First-principles data

Formula; Symmetry; System; Theory; Remark; Surface energy per unit area [J/m2]; expt.
orthorhombic PdPtSi2(100) surface; Pmn2_1, #31; slab thickness = 7.1 Å; PET-OMat-S (machine-learned potential); -; 1.3; -
rutile-type osmium dioxide(100) surface; -; slab thickness = 4.5 Å; PBEsol; -; 2.1; -
tetragonal Pb3STe2(100) surface; I4/mmm, #139; slab thickness = 11.1 Å; PW91; doubtful: it includes the strain energy of another functional's geometry; 0.2; -
RhPt; R-3m; (11-20) surface, 9.5 Å film; PBEsol; -; 2.5; -
orthorhombic ordered TaAs0.5P0.5(010) surface; Imm2, #44; slab thickness = 10.1 Å; optB88-vdW; doubtful: it includes the strain energy of another functional's geometry; 2.7; -
YScInN3; Imm2; (010) surface, 7.1 Å film; PBE; -; 0.9; -
orthorhombic iron diantimonide(010) surface; Pnnm, #58; slab thickness = 16.1 Å; r2SCAN; doubtful: it includes the strain energy of another functional's geometry; 1.1; -
bcc lithium(110) surface; -; slab thickness = 7.3 Å; PBE; -; 0.5; -
orthorhombic FeMgF4(100) surface; Cmmm, #65; slab thickness = 10.0 Å; PBEsol; -; 0.6; -
TaCr2; P63/mmc; (10-10) surface, 8.4 Å film; PET-OMAD-S (machine-learned potential); -; 3.2; -
monoclinic InScO3(100) surface; C2/m, #12; slab thickness = 5.8 Å; PBE; -; 0.9; -
rhombohedral AgLaO2(11-20) surface; R-3m, #166; slab thickness = 3.8 Å; PBE+D3; doubtful: it includes the strain energy of another functional's geometry; 0.8; -
fcc iron(110) surface; -; slab thickness = 9.9 Å; PBE; -; 2.5; Fe (γ, Fm-3m): mean surface energy = 2.1 J/m² (polycrystal)
hexagonal MoW2N3(11-20) surface; P-6m2, #187; slab thickness = 4.3 Å; PBE; doubtful: it includes the strain energy of another functional's geometry; 2.1; -
rock-salt hafnium nitride(001) surface; Fm-3m, #225; slab thickness = 11.3 Å; PW91; doubtful: it includes the strain energy of another functional's geometry; 1.5; -
orthorhombic titanium dioxide(010) surface; Pnma, #62; slab thickness = 7.5 Å; PBE; -; 0.3; TiO2 (rutile, P42/mnm): mean surface energy = 2.2 J/m² (surface enthalpy)
h-MgO; P63/mmc; (11-20) surface, 8.7 Å film; PBE; doubtful: it includes the strain energy of another functional's geometry; 1.1; MgO (Fm-3m): mean surface energy = 1 J/m² (298 K)
hexagonal SnNiLaH2(11-20) surface; P6_3/mmc, #194; slab thickness = 4.4 Å; r2SCAN; -; 1.1; -
orthorhombic molybdenum digermanide(100) surface; -; slab thickness = 9.5 Å; r2SCAN; doubtful: it includes the strain energy of another functional's geometry; 1.9; -
rhombohedral NiMnTe2(11-20) surface; R-3m, #166; slab thickness = 7.6 Å; AM05; doubtful: it includes the strain energy of another functional's geometry; 0.7; -
rutile SnO2; P42/mnm; (100) surface, 4.8 Å film; CHGNet 0.3.0 (machine-learned potential); -; 0.9; -
rhombohedral ordered Cd0.6Hg0.4S0.6Se0.4(11-20) surface; R3m, #160; slab thickness = 8.6 Å; Stillinger-Weber (force field); -; 0.7; -
monoclinic ordered In0.5Ga0.5As0.75Sb0.25(010) surface; Cm, #8; slab thickness = 6.3 Å; PET-OMAD-S (machine-learned potential); -; 0.5; -
monoclinic ordered Cd0.5Zn0.5Se(010) surface; Cm, #8; slab thickness = 10.3 Å; PET-OMAD-S+D3(BJ) (machine-learned potential); -; 0.6; -